| formula | symmetry | case | functional | remark | result |
|---|---|---|---|---|---|
| tetragonal SnZn₂Ag₂ | P4/mbm | Li at the Zn position, 1 in 12 | r2SCAN meta-GGA | - | mean density of states in a window of roughly ±0.4 eV centred on E_F 0.273 states/eV per atom |
| tetragonal MgSrBa₂O | P4/mmm | Y at the Ba position, 1 in 12 | BLYP | - | mean density of states in a window of roughly ±0.4 eV centred on E_F 0.740 states/eV per atom |
| D88 Zr₅Si₃ | - | Sn at the Si position, 1 in 12 | OFR2 | - | mean density of states in a window of roughly ±0.4 eV centred on E_F 0.537 states/eV per atom |
| cubic AlFeMnNb | F4̄3m | vanadium at the Nb position, 1 in 8 | r²SCAN+rVV10 | doubtful | mean density of states in a window of roughly ±0.4 eV centred on E_F 0.570 states/eV per atom; spin polarisation in the vicinity of the Fermi level -18.17 %; total spin moment m_s of the cell 39.37 μ_B; largest on-site spin moment 3.486 μ_B |
| rock-salt tantalum monocarbide | - | Ti at the Ta position, 1 in 27 | r2SCAN meta-GGA | - | mean density of states in a window of roughly ±0.4 eV centred on E_F 0.279 states/eV per atom |
| monoclinic Pd₂Pt₄V | C2/m | - | DFT (PBEsol) | - | mean density of states in a window of roughly ±0.4 eV centred on E_F 1.010 states/eV per atom |
| rhombohedral Al₂NiRu₄Ti | R3̄m | neutral Ru vacancy defect (14-fold site), 32-atom cell | optB88-vdW | - | mean density of states in a window of roughly ±0.4 eV centred on E_F 0.721 states/eV per atom |
| Cr3Si-type PtTi₃ | - | Ni at the Pt position, 1 in 8 | r2SCAN meta-GGA | - | mean density of states in a window of roughly ±0.4 eV centred on E_F 1.173 states/eV per atom |
| cubic NiFe₁₅ | Pm3̄m | neutral Fe vacancy defect (site 4 of 4), 32-atom cell | DFT (PBEsol) | - | mean density of states in a window of roughly ±0.4 eV centred on E_F 1.055 states/eV per atom; spin polarisation in the vicinity of the Fermi level 10.74 %; largest on-site spin moment 2.371 μ_B |
| FeSi-type AlPt | - | Mg at the Al position, 1 in 16 | HSE12s | - | mean density of states in a window of roughly ±0.4 eV centred on E_F 0.238 states/eV per atom |
| rhombohedral Zr₅C₃N₂ | R3̄m | neutral Zr vacancy defect (site 2 of 3), 40-atom cell | DFT (PBEsol) | - | mean density of states in a window of roughly ±0.4 eV centred on E_F 0.182 states/eV per atom |
| NaCl-type lanthanum monosulfide | - | - | r²SCAN+D3(BJ)-ATM | - | mean density of states in a window of roughly ±0.4 eV centred on E_F 0.487 states/eV per atom |
| cubic NiInSb | F4̄3m | - | optB88-vdW | doubtful | mean density of states in a window of roughly ±0.4 eV centred on E_F 0.363 states/eV per atom |
| Sn2GeSe4 | C2/m | - | optPBE-vdW | - | mean density of states in a window of roughly ±0.4 eV centred on E_F 0.396 states/eV per atom |
| trigonal In₂Zn₂Au₄Ca₃ | P3̄m1 | neutral Au interstitial, 33-atom cell | HSE06 hybrid DFT | - | mean density of states in a window of roughly ±0.4 eV centred on E_F 0.361 states/eV per atom |
| monoclinic Al₄ZnNi₂Ti | C2/m | W at the Ti position, 1 in 4 | DFT (PBEsol) | - | mean density of states in a window of roughly ±0.4 eV centred on E_F 0.347 states/eV per atom |
| RuCo2Ni | P4/mmm | neutral O interstitial, 32-atom cell | r2SCAN meta-GGA | - | mean density of states in a window of roughly ±0.4 eV centred on E_F 0.791 states/eV per atom; spin polarisation in the vicinity of the Fermi level -30.09 %; total spin moment m_s of the cell 49.72 μ_B; largest on-site spin moment 2.129 μ_B |
| D019 InTi₃ | - | Mn at the In position, 1 in 6 | r2SCAN meta-GGA | doubtful: the cells may be in different spin or electronic states, so their differences needn't come from the stated change | mean density of states in a window of roughly ±0.4 eV centred on E_F 1.034 states/eV per atom |
| alpha-molybdenum diboride | P6/mmm | Se at the B position, 12.5% Se | MS1 | - | mean density of states in a window of roughly ±0.4 eV centred on E_F 0.278 states/eV per atom |
| trigonal GaRh₃Sc₂ | P3̄m1 | - | optB88-vdW | - | mean density of states in a window of roughly ±0.4 eV centred on E_F 0.340 states/eV per atom |
| merenskyite (palladium ditelluride) | - | - | r²SCAN+rVV10 | - | mean density of states in a window of roughly ±0.4 eV centred on E_F 0.429 states/eV per atom |
| hexagonal GaHf₅Sb₃ | P6₃/mcm | - | DFT (PBEsol) | - | mean density of states in a window of roughly ±0.4 eV centred on E_F 0.411 states/eV per atom |
| monoclinic CoMnP₆ | C2/m | neutral Mn vacancy defect, 32-atom cell | DFT (PBEsol) | - | mean density of states in a window of roughly ±0.4 eV centred on E_F 0.420 states/eV per atom; spin polarisation in the vicinity of the Fermi level -43.07 %; total spin moment m_s of the cell 3.151 μ_B; largest on-site spin moment 1.470 μ_B |
| tetragonal Cu₂MoTi₅ | I4/mmm | neutral Mo vacancy defect, 32-atom cell | DFT (PBEsol) | - | mean density of states in a window of roughly ±0.4 eV centred on E_F 1.356 states/eV per atom |
| tetragonal AlPt₃ | I4/mcm | Pb at the Al position, 1 in 8 | DFT-LDA | - | mean density of states in a window of roughly ±0.4 eV centred on E_F 0.532 states/eV per atom |
| tetragonal IrSr₅Ba₄ | I4/mmm | - | HSE06 hybrid DFT | - | mean density of states in a window of roughly ±0.4 eV centred on E_F 0.885 states/eV per atom |
| hexagonal Ni₆Pt₂LaCaB₂ | P6/mmm | - | TASK | doubtful: the average over energy may be far from the value at the Fermi level itself, and can even change the other way | mean density of states in a window of roughly ±0.4 eV centred on E_F 0.354 states/eV per atom |
| tetragonal Ta₂Ba₃O₇ | I4/mmm | - | HSE06 hybrid DFT | - | mean density of states in a window of roughly ±0.4 eV centred on E_F 0.215 states/eV per atom |
| orthorhombic AlAu₂Pd₃ | Cmmm | Zn at the Pd position (13-fold site), 16.7% Zn | optB88-vdW | - | mean density of states in a window of roughly ±0.4 eV centred on E_F 0.297 states/eV per atom |
| Pd2AuAl | P4/mmm | Cd substituting for Pd, 1 in 16 | mBEEF | - | mean density of states in a window of roughly ±0.4 eV centred on E_F 0.314 states/eV per atom |
| NbPd9Ag2 | P4/mmm | Cd substituting for Ag, 1 in 4 | r²SCAN+D3(BJ)-ATM | - | mean density of states in a window of roughly ±0.4 eV centred on E_F 0.751 states/eV per atom |
| rhombohedral NbZr₄C₅ | R3̄m | - | DFT (PBEsol) | - | mean density of states in a window of roughly ±0.4 eV centred on E_F 0.234 states/eV per atom; Voigt–Reuss–Hill shear modulus 182.6 GPa; Young's modulus (Voigt–Reuss–Hill average) 441.3 GPa; elastic constant C11 488.2 GPa; elastic constant C12 126.5 GPa; elastic constant C13 142.4 GPa |